Simulation summary

At the r2SCAN+rVV10 level, CuGaSnS4 in Imma shows a magnetic moment per atom of 0.00 μ_B/atom. Measurements on LuInO3 (P63cm) find a density of 8.3 g/cm³. According to r2SCANh, LuInO3 in P63cm has a calculated min. direct gap of 3.31 eV, a calculated E_gap with SO coupling of 3.13 eV, a density of 8.335 g/cm³ and an E_compound − E_competing phases of 30 meV atom⁻¹. Experimentally, Na2S (Fm-3m) has a density of 1.856 g/cm³ (293 K) and a cohesive energy of 204.7 kcal/mol (experimental atomization energy per formula unit). At the r2SCAN+rVV10 level, cubic disodium sulfide shows a density of 1.92 g/cm³, an E_compound − E_competing phases of -603 meV atom⁻¹ and an atomization energy per atom of 3.06 eV per atom. According to HSE06 hybrid DFT, sodium lanthanum oxide in R-3m has a magnetic moment per atom of 0.00 μ_B/atom. At the r2SCAN meta-GGA level, FeAlSi2 in Cmcm shows a formation enthalpy of -0.16 eV per atom. At the r2SCAN+rVV10 level, Ba2PBr in R-3m shows a magnetic moment per atom of 0.00 μ_B/atom. At the r2SCAN meta-GGA level, a (21-30)-oriented surface of Nb3Se4 in P63/m shows a surface energy of 0.75 J/m2. According to r2SCAN meta-GGA, MnPtAl in P63/mmc has a G of 56 GPa and a tensile modulus of 150 GPa. According to r2SCAN meta-GGA, K2NaSb in P63/mmc has a formation enthalpy of -0.59 eV per atom. At the G₀W₀@r2SCAN, before the exciton level, ZnMoO4 in P2/c shows a calculated G0W0 band gap without excitonic effects of 3.64 eV. According to r2SCAN meta-GGA, Li5Ni3N3 in P-62m has a density of 3.36 g/cm³, an E_compound − E_competing phases of -36 meV atom⁻¹, an atomization energy per atom of 3.70 eV per atom and a DOS at the Fermi level of 0.30 per eV per atom. According to r2SCAN meta-GGA, PuNi3-type YIr3 has a density of 15.75 g/cm³, an E_compound − E_competing phases of 12 meV atom⁻¹, an atomization energy per atom of 7.02 eV per atom and a DOS at the Fermi level of 0.91 per eV per atom.